Simulation summary

Be1 Mg5 S3 Te3 (space group Cm, monoclinic) / DFT (r2SCAN) / E_f: -1.22 eV per atom
Ag1 Sb1 Te2 (space group C2/m, monoclinic) / PET-OMat-S (machine-learned potential) / E_f: -0.09 eV per atom [expt.: Ag1 Sb1 Te2 (Fm-3m): formation enthalpy -44.5 kJ/mol (298 K, EMF)]
Nb1 Ni2 Rh1 (space group Pmmn, orthorhombic) / MACE-MPA-0 (machine-learned potential) / E_f: -0.37 eV per atom
ordered Pt2CuIn0.5Ga0.5 (space group I4/mmm, tetragonal) / DFT (PBEsol) / E_f: -0.41 eV per atom
Al6 Co2 Rh3 Ru1 (space group Pmm2, orthorhombic) / DFT (r2SCAN) / E_f: -0.90 eV per atom
NaSnF2Br (space group P21/m) / MS0 (remark: doubtful: it includes the strain energy of another functional's geometry) / E_f: -2.04 eV per atom
tetragonal U3Si / DFT (r2SCAN) / E_f: -0.24 eV per atom [expt.: formation enthalpy -0.239 eV/atom (298 K)]
ordered AlP0.8Sb0.2 (space group Imm2, orthorhombic) / DFT (LDA) (remark: doubtful: it includes the strain energy of another functional's geometry) / E_f: -0.49 eV per atom
KInSbH (space group R3m) / DFT (r2SCAN) / E_f: -0.38 eV per atom
Sb1 Te2 Ti2 (space group R-3m, rhombohedral) / HSE06+D3(BJ) (remark: doubtful: it includes the strain energy of another functional's geometry) / E_f: -0.63 eV per atom
Pd8AuSn2 (space group C2/m) / SOGGA (remark: doubtful: it includes the strain energy of another functional's geometry) / E_f: -0.37 eV per atom
Mo3 S10 Ta2 (space group Cm, monoclinic), free-standing 2D crystal, layer number N = 1 / r2SCAN+SOC (remark: doubtful: it includes the strain energy of another functional's geometry) / E_f: -1.06 eV per atom
B3 Ta1 Ti1 (space group Cmcm, orthorhombic) / hybrid DFT (HSE06) (remark: doubtful: it includes the strain energy of another functional's geometry) / E_f: -1.06 eV per atom
Ba2 O6 Sn1 Ti1 (space group Fm-3m, cubic) / DFT (PBEsol) / E_f: -2.81 eV per atom
Al4P3N (space group Pm-3m) / vdW-DF3-opt2 / E_f: -0.27 eV per atom
Mg1 Ni2 Si2 (space group I4/mmm, tetragonal) / DFT (PBEsol) / E_f: -0.45 eV per atom
Au1 Pd1 Sc1 Zn1 (space group F-43m, cubic) / DFT (r2SCAN) / E_f: -0.72 eV per atom
Cu1 Ga1 Ge3 (space group P3_121, trigonal) / optPBE-vdW (remark: doubtful: it includes the strain energy of another functional's geometry) / E_f: 0.18 eV per atom
Co2 O6 Pd1 Rh1 (space group R3, rhombohedral) / DFT (PBEsol) (remark: doubtful: two programs disagree under PBEsol) / E_f: -0.85 eV per atom
Ba1 Sb1 Tl1 (space group P6_3mc, hexagonal) / hybrid DFT (HSE06) (remark: doubtful: it includes the strain energy of another functional's geometry) / E_f: -0.78 eV per atom
Al3B2As5 (space group Imm2) / hybrid DFT (HSE06) / E_f: -0.26 eV per atom
ordered BaSr0.25Ca0.75Bi (space group I-42m, tetragonal) / DFT (PBEsol) / E_f: -0.76 eV per atom
Au1 Nb2 Ta3 (space group P4/mmm, tetragonal) / PET-OMAD-S (machine-learned potential) / E_f: -0.04 eV per atom
Sc3GeTe2 (space group Fddd) / hybrid DFT (HSE06) (remark: doubtful: it includes the strain energy of another functional's geometry) / E_f: -1.27 eV per atom
Al1 Co2 Sb1 Ta2 (space group I-42d, tetragonal) / hybrid DFT (HSE06) (remark: doubtful: it includes the strain energy of another functional's geometry) / E_f: -0.28 eV per atom
IrPt3B8 (space group Fmm2) / RPA@r2SCAN / E_f: 0.18 eV per atom
Cd1 Ge1 In2 N4 (space group I-42m, tetragonal) / BLYP+D3 / E_f: -0.20 eV per atom
Cl1 I1 Pb1 (space group P4/nmm, tetragonal) / DFT (PBEsol) / E_f: -1.00 eV per atom
NaMg2AlSe4 (space group I-42m) / MACE-MPA-0 (machine-learned potential) / E_f: -1.14 eV per atom
Al2 Co2 Ni1 Pt1 (space group P4mm, tetragonal) / vdW-DF2 (remark: doubtful: it includes the strain energy of another functional's geometry) / E_f: -0.37 eV per atom
ordered Hf2.5Zr0.5GaO (space group Amm2, orthorhombic) / SOGGA / E_f: -1.39 eV per atom
IrCu3Al6 (space group P3m1) / DFT (r2SCAN) / E_f: -0.45 eV per atom